Crystal & Space group & System & Method & Frequency ω at which the normalized cumulative κL reaches 50% [cm-1] & Frequency ω at which the normalized cumulative κL reaches 90% [cm-1] \\
\hline
MgGeP2 & P-4m2 & at 300 K & r²SCAN & 71 & 149 \\